First-principles data

Q: What does GGA-PBEsol give for Cd at the Al position (site 1 of 3) in Al5Ru6Ti [C2/m] (1 out of 15)?
A: The energy of substitution is 2.85 eV.